Calculated properties

| Formula | Case | Theory | Remark | Electron capture barrier Eb (classical, CCD, initial charge state q = +1) [eV] |
|---|---|---|---|---|
| baddeleyite-type HfO2 | N_i center, spin-polarized, total moment 0 μB at charge state +1 and 1 μB at charge state 0, not the lowest-energy structure but a metastable one at charge state +1 | HSE06 hybrid DFT | a lower electronic state was found; one vibration describes it poorly; from an extrapolated curve; such barriers missed their lab check, and real ones can be far lower | 0.24 |